## ZrSrSi2O7 [C2, No. 5]
DFT (r2SCAN) results
hole mass 4° off [10−1]: 2.5 m0
hole mass 19° off [101]: 5.0 m0
b-axis hole effective mass: 7.2 m0

## C15H14O5S [P-1, No. 2]
r2SCAN+rVV10 results
mh* (2° from b): 25 m0
hole effective mass at 17° from the a axis: 34 m0